## short-circuited RuAl/PbTiO₃/RuAl (001) heterostructure with Ru-terminated RuAl and with PbTiO₃ in the tetragonal P4mm phase, 16 cation planes thick, ending in TiO2 below and PbO above, CsCl-type RuAl strained to fit the film, abrupt single-domain model, at the top electrode
TASK on r2SCAN+rVV10 geometries results
remark: the same calculation in r2SCAN+rVV10 missed its lab check; the electrode is strained by up to 8.0%; carriers spilled into the film in r2SCAN+rVV10, so barriers and fields reflect a pinned band edge, not the interface; includes any change in the interface's bonding
change in the interfacial barrier E_C − E_F on ferroelectric switching (P away from minus toward the electrode): -0.22 eV

## metal-ferroelectric-metal stack of (001)-oriented Pca2_1 Hf₀.₅Zr₀.₅O₂ and Si-terminated CoSi₂(001) at zero bias, 8 cation planes thick, ordered alloy, fluorite-type CoSi2 strained to fit the film, abrupt single-domain model, polarization counted from cubic fluorite, with 1/2 F added for each outermost cation at its top interface, at the top electrode
LDA on r2SCAN+rVV10 geometries results
remark: the same calculation in r2SCAN+rVV10 missed its lab check; the electrode is strained by up to 5.1%; an electrode reconstructed; includes any change in the interface's bonding
change in the interfacial barrier E_C − E_F on ferroelectric switching (P away from minus toward the electrode): -0.03 eV

## (0001)-oriented wurtzite Al₀.₆₇Sc₀.₃₃N between shorted (110)-oriented molybdenum electrodes, 8 cation planes thick, ordered alloy with zigzag chains of the rarer cation, at +1% biaxial strain, bcc Mo strained to fit the film, abrupt single-domain model
PBEsol with a finer k-mesh on r2SCAN+rVV10 geometries results
remark: the same calculation in r2SCAN+rVV10 missed its lab check; includes any change in the interface's bonding
change in the interfacial barrier E_C − E_F on ferroelectric switching (P away from minus toward the electrode): -0.28 eV

## ferroelectric Pca2_1 Hf₀.₅Zr₀.₅O₂(001) film sandwiched between Mo(110) electrodes under short-circuit conditions, 8 cation planes thick, ordered alloy, bcc Mo strained to fit the film, abrupt single-domain model, polarization counted from cubic fluorite, with Ti in place of all the outermost cations at its top interface, at the bottom electrode
r2SCAN+rVV10 results
remark: this method missed its lab check; includes any change in the interface's bonding
change in the interfacial barrier E_C − E_F on ferroelectric switching (P away from minus toward the electrode): 0.06 eV
effective interfacial screening length: 0.004 Å

## ferroelectric Pca2_1 Hf₀.₅Zr₀.₅O₂(111) film sandwiched between Ru(0001) electrodes under short-circuit conditions, 6 cation planes thick, ordered alloy, hcp Ru strained to fit the film, abrupt single-domain model, polarization counted from cubic fluorite, with Ge in place of all the outermost cations at its top interface, at the top electrode
PBEsol on r2SCAN+rVV10 geometries results
remark: the same calculation in r2SCAN+rVV10 missed its lab check; includes any change in the interface's bonding
change in the interfacial barrier E_C − E_F on ferroelectric switching (P away from minus toward the electrode): 0.14 eV

## ferroelectric Pca2_1 Hf₀.₅Zr₀.₅O₂(001) film sandwiched between W(110) electrodes under short-circuit conditions, 8 cation monolayers of ordered alloy strained +2% biaxially, misfit taken up by straining the bcc W, atomically abrupt interfaces, no domain walls, polarization referred to the cubic fluorite structure
r2SCAN+rVV10 results
remark: this method missed its lab check; includes any change in the interface's bonding
change in the interfacial barrier E_C − E_F on ferroelectric switching (P away from minus toward the electrode): -0.63 eV
effective interfacial screening length: -0.050 Å

## ferroelectric orthorhombic (Pca2_1) Hf₀.₅Zr₀.₅O₂(111) sandwiched between short-circuited Ir(111) electrodes, 6 cation planes thick, ordered alloy, fcc Ir strained to fit the film, abrupt single-domain model, polarization counted from cubic fluorite, with 1/2 F added for each outermost cation at its top interface, at the bottom electrode
RPBE on r2SCAN+rVV10 geometries results
remark: the same calculation in r2SCAN+rVV10 missed its lab check; includes any change in the interface's bonding
change in the interfacial barrier E_C − E_F on ferroelectric switching (P away from minus toward the electrode): -0.12 eV

## (0001)-oriented wurtzite AlN between shorted (001)-oriented nickel electrodes, film thickness 8 cation planes, face-centered cubic nickel strained in-plane to match the film, atomically sharp interfaces, single-domain state
PBEsol on r2SCAN+rVV10 geometries results
remark: the same calculation in r2SCAN+rVV10 missed its lab check; the electrode is strained by up to 5.8%; includes any change in the interface's bonding
change in the interfacial barrier E_C − E_F on ferroelectric switching (P away from minus toward the electrode): -0.11 eV

## (0001)-oriented wurtzite ZnO between shorted (110)-oriented molybdenum electrodes, N = 8 cation layers, bcc Mo electrodes in-plane strained to the film, one domain
RPBE on r2SCAN+rVV10 geometries results
remark: the same calculation in r2SCAN+rVV10 missed its lab check; an interface reacted; carriers spilled into the film in r2SCAN+rVV10, so barriers and fields reflect a pinned band edge, not the interface; includes any change in the interface's bonding
change in the interfacial barrier E_C − E_F on ferroelectric switching (P away from minus toward the electrode): -0.06 eV

## a shorted capacitor of wurtzite Al0.67Sc0.33N (0001) on Pt(111) and under Zr-ended ZrN(111), 8 cation planes thick, ordered alloy with zigzag chains of the rarer cation, fcc Pt and rock-salt ZrN strained to fit the film, abrupt single-domain model, at the bottom electrode
spin-polarized r2SCAN+rVV10 on geometries relaxed without spin results
remark: the same calculation in r2SCAN+rVV10 missed its lab check; includes any change in the interface's bonding
change in the interfacial barrier E_C − E_F on ferroelectric switching (P away from minus toward the electrode): -0.58 eV

## a shorted capacitor of polar (Pca21) Hf0.5Zr0.5O2 (001) between RuAl(110) electrodes, 8 cation planes thick, ordered alloy, CsCl-type RuAl strained to fit the film, abrupt single-domain model, polarization counted from cubic fluorite, with 1 O added for each outermost cation at its top interface, at the bottom electrode
spin-polarized r2SCAN+rVV10 on geometries relaxed without spin results
remark: the same calculation in r2SCAN+rVV10 missed its lab check; an electrode reconstructed; includes any change in the interface's bonding
change in the interfacial barrier E_C − E_F on ferroelectric switching (P away from minus toward the electrode): -0.14 eV

## ferroelectric Pca2_1 ZrO₂(001) film sandwiched between Pd(111) electrodes under short-circuit conditions, sharp-interface monodomain model, 8 cation planes, fcc Pd strained to the film's in-plane cell, cubic fluorite reference for P
r2SCAN+rVV10 results
remark: this method missed its lab check; the electrode is strained by up to 5.9%; includes any change in the interface's bonding
change in the interfacial barrier E_C − E_F on ferroelectric switching (P away from minus toward the electrode): -0.68 eV
effective interfacial screening length: -0.048 Å

## short-circuited TiN(111)/HfO₂(001)/TiN(111) capacitor with a polar Pca2_1 film and N-terminated electrodes, 8 cation layers, rock-salt TiN strained to match the film, abrupt interfaces, single domain, polarization referenced to cubic fluorite
TASK on r2SCAN+rVV10 geometries results
remark: the same calculation in r2SCAN+rVV10 missed its lab check; an electrode reconstructed; includes any change in the interface's bonding
change in the interfacial barrier E_C − E_F on ferroelectric switching (P away from minus toward the electrode): -2.04 eV

## short-circuited TaN(111)/ZrO₂(001)/TaN(111) capacitor with a polar Pca2_1 film and Ta-terminated electrodes, 8 cation layers, rock-salt TaN strained to match the film, abrupt interfaces, single domain, polarization referenced to cubic fluorite
r2SCAN+rVV10 results
remark: this method missed its lab check; an electrode reconstructed; includes any change in the interface's bonding
change in the interfacial barrier E_C − E_F on ferroelectric switching (P away from minus toward the electrode): -0.76 eV
effective interfacial screening length: -0.053 Å

## (0001)-oriented wurtzite AlN between shorted (001)-oriented silver electrodes, film thickness 8 cation planes, face-centered cubic silver strained in-plane to match the film, atomically sharp interfaces, single-domain state
PBEsol on r2SCAN+rVV10 geometries results
remark: the same calculation in r2SCAN+rVV10 missed its lab check; the electrode is strained by up to 7.0%; an electrode reconstructed; includes any change in the interface's bonding
change in the interfacial barrier E_C − E_F on ferroelectric switching (P away from minus toward the electrode): 1.37 eV